## β-Y2Si2O7 (space group C2/m), +1% biaxial strain in the (001) plane
r²SCAN results
low-frequency dielectric constant: 8.8